First-principles data

[r²SCAN] AuLaGe [P6_3mc, No. 186], (0001) slab, Au termination above Ge and, on the other side, La termination above Ge: mean surface energy = 1.46 J/m², mean tensile surface stress averaged over directions = 1.1 N/m